First-principles data

compound & system & theory & remark & result \\
\hline
gaseous RuH(PF3) & name: hydrido(trifluorophosphine)ruthenium & ωB97M-V//ωB97X-D3(BJ) & not checked against measurements; spin-contaminated & vertical electron affinity 0.73 eV \\
gaseous CoF2 & name: cobalt difluoride & CCSD(T)//ωB97X-D3(BJ) & not checked against measurements; spin-contaminated & vertical electron affinity 1.89 eV; adiabatic electron affinity 1.89 eV; anion vertical detachment energy 2.03 eV \\
gaseous GaClI & name: chloroiodogallium & CCSD(T)//ωB97X-D3(BJ) & not checked against measurements; probably a little low, as the bonds to iodine come out too short & vertical electron affinity 2.47 eV; anion vertical detachment energy 3.57 eV \\
gaseous W(PH3) & name: (phosphine)tungsten & ωB97M-V//ωB97X-D3(BJ) & not checked against measurements; a ground state's spin is unsure; the neutral has a lower form & vertical electron affinity 0.24 eV; adiabatic electron affinity (the anion is rearranged) 2.15 eV \\
gaseous CHCl2I & name: dichloroiodomethane & ωB97M-V//ωB97X-D3(BJ) & not checked against measurements & vertical electron affinity 0.10 eV; adiabatic electron affinity (the anion is in loosely held pieces) 1.53 eV \\
gaseous CFBr & name: bromofluoromethylene & r2SCAN-D4//ωB97X-D3(BJ) & not checked against measurements & vertical electron affinity 0.95 eV; adiabatic electron affinity 1.49 eV; anion vertical detachment energy 1.96 eV \\
gaseous Ru(allyl)I & name: (allyl)iodoruthenium & r2SCAN-D4//ωB97X-D3(BJ) & not checked against measurements; probably a little low, as the bonds to iodine come out too short & vertical electron affinity 1.65 eV; anion vertical detachment energy 1.81 eV \\
gaseous Mo(cod)(CO) & name: carbonyl(1,5-cyclooctadiene)molybdenum & B2GP-PLYP-D3(BJ)//ωB97X-D3(BJ) & not checked against measurements; an electronic state is unsure & vertical electron affinity 0.28 eV \\
gaseous MoSF & name: fluorosulfidomolybdenum & CCSD(T)//ωB97X-D3(BJ) & not checked against measurements & vertical electron affinity 1.51 eV \\
gaseous ReO3(OH) & name: hydroxotrioxorhenium & ωB97M-V//ωB97X-D3(BJ) & not checked against measurements; unsure, as CCSD(T) disagrees & vertical electron affinity 1.02 eV; anion vertical detachment energy 2.68 eV \\
gaseous Ni(MeCp)F & name: fluoro(methylcyclopentadienyl)nickel & PBE0-D3(BJ)//ωB97X-D3(BJ) & not checked against measurements; the double hybrid and the other functionals disagree & vertical electron affinity 0.83 eV; adiabatic electron affinity 1.07 eV; anion vertical detachment energy 1.69 eV \\
gaseous SnBrI3 & name: bromotriiodotin & ωB97M-V//ωB97X-D3(BJ) & not checked against measurements; probably a little low, as the bonds to iodine come out too short & vertical electron affinity 1.72 eV; anion vertical detachment energy 3.14 eV \\
gaseous Cu(NH2)(acac) & name: (acetylacetonato)(amido)copper & r2SCAN-D4//ωB97X-D3(BJ) & not checked against measurements; the double hybrid and the other functionals disagree & vertical electron affinity 0.66 eV; adiabatic electron affinity 1.23 eV; anion vertical detachment energy 2.19 eV \\
gaseous RhOI & name: iodooxorhodium & PBE0-D3(BJ)//ωB97X-D3(BJ) & not checked against measurements; probably a little low, as the bonds to iodine come out too short & vertical electron affinity 2.34 eV; anion vertical detachment energy 3.23 eV \\
gaseous Mo(O2CH)2 & name: bis(formato)molybdenum & CCSD(T)//ωB97X-D3(BJ) & not checked against measurements; spin-contaminated & vertical electron affinity 0.43 eV \\
gaseous InOI & name: iodooxoindium & PBE0-D3(BJ)//ωB97X-D3(BJ) & not checked against measurements; probably a little low, as the bonds to iodine come out too short & vertical electron affinity 1.07 eV; anion vertical detachment energy 3.00 eV \\
gaseous Ir(CO)(CNMe) & name: carbonyl(methyl isocyanide)iridium & r2SCAN-D4//ωB97X-D3(BJ) & not checked against measurements; includes a large, rough spin-orbit shift & vertical electron affinity 0.59 eV \\
gaseous [AlF3]2 & name: aluminium trifluoride dimer & PBE0-D3(BJ)//ωB97X-D3(BJ) & not checked against measurements & vertical electron affinity 0.23 eV; adiabatic electron affinity (the anion is rearranged) 1.33 eV; anion vertical detachment energy (the anion is rearranged) 4.16 eV \\
gaseous GeFI & name: fluoroiodogermylene & CCSD(T)//ωB97X-D3(BJ) & not checked against measurements; probably a little low, as the bonds to iodine come out too short & vertical electron affinity 1.17 eV; anion vertical detachment energy 1.55 eV \\
gaseous AlCl3 & name: aluminium trichloride & ωB97M-V//ωB97X-D3(BJ) & not checked against measurements & vertical electron affinity 0.04 eV; adiabatic electron affinity 1.24 eV; anion vertical detachment energy 2.46 eV \\
gaseous AsHI & name: hydridoiodoarsenic & B2GP-PLYP-D3(BJ)//ωB97X-D3(BJ) & not checked against measurements; probably a little low, as the bonds to iodine come out too short & vertical electron affinity 1.51 eV; anion vertical detachment energy 1.66 eV \\
gaseous Ir(NMe2) & name: (dimethylamido)iridium & CCSD(T)//ωB97X-D3(BJ) & not checked against measurements; spin-contaminated & vertical electron affinity 0.90 eV \\
gaseous NiI & name: nickel monoiodide & ωB97M-V//ωB97X-D3(BJ) & not checked against measurements; probably a little low, as the bonds to iodine come out too short & vertical electron affinity 1.27 eV \\
gaseous Mo(MeCp)(CO)(NO) & name: carbonyl(methylcyclopentadienyl)(nitrosyl)molybdenum & ωB97M-V//ωB97X-D3(BJ) & not checked against measurements & vertical electron affinity 1.09 eV; adiabatic electron affinity 1.45 eV; anion vertical detachment energy 2.00 eV \\